DFT results

When Nb substituting for Ta (11-fold site) in Ta5Cu4Ge4 (space group P-1) (1 in 10) is calculated with DFT-r2SCAN, the lattice constant a is 3.666 Å, the lattice constant b is 7.481 Å, the lattice constant c is 7.479 Å, the mean distance from the doped site to its 11 nearest neighbours is 2.860 Å and the change in volume per atom is 0.126 %.
When BaIrO4 (space group C2/c) is calculated with DFT-PBEsol, the density of states within about 0.4 eV of the Fermi level is 0.531 states/eV per atom, the spin polarisation near the Fermi level is 41.15 % and the largest spin moment on one atom is 0.455 μB.
When a chlorine dopant on a fluorine site in LaInF6 (space group Fm-3m, no. 225) (1 in 24) is calculated with DFT-r2SCAN, the theoretical widest gap near the Fermi level is 5.666 eV and the theoretical gap between filled and empty levels is 5.666 eV.
When a thin film exposing the (010) face of Mn2Ir (about 7 Å thick) is calculated with DFT-HSE06 (remark: not the ground state), the density of states within about 0.2 eV of the Fermi level is 0.404 states/eV per atom, the spin polarisation near the Fermi level is -6.86 % and the largest spin moment on one atom is 4.224 μB.
When a neutral Ga vacancy in Sr3GaO (space group Pm-3m) (40-atom cell, from the pure elements) is calculated with DFT-PBEsol (remark: doubtful), the defect formation energy is 1.22 eV.
We ran DFT-r2SCAN on B5P2As2Sb (space group R3m, no. 160) and found that its lattice constant a is 3.385 Å and its lattice constant c is 41.53 Å.
We ran mBEEF on the (010) surface of Sn2Si3C4Ge (space group Imm2) (6.9 Å film) and found that its work function is 4.99 eV.
We ran DFT-PBEsol on the (110) surface of TiNbSi4 (space group F222) (6.2 Å film) and found that its density of states within about 0.2 eV of the Fermi level is 0.643 states/eV per atom.
When the (100) surface of layered perovskite Sr2VO4 (3.8 Å film) is calculated with vdW-DF, the work function is 1.45 eV.
When an isolated sheet of ZrSeTe (space group Cm, no. 8) (1 layer) is calculated with rVV10, the density of states within about 0.2 eV of the Fermi level is 0.232 states/eV per atom.
We ran AM05 on the (101) surface of LaZnPO (space group P4/nmm) (3.6 Å film) and found that its ionization energy is 3.83 eV.
We ran r²SCAN+D3(BJ)-ATM on an antimony dopant on a magnesium site in Li2CaMgCl6 (space group R3, no. 146) (1 in 4) and found that its net spin moment of the cell is 1 μB and its largest spin moment on one atom is 0.423 μB.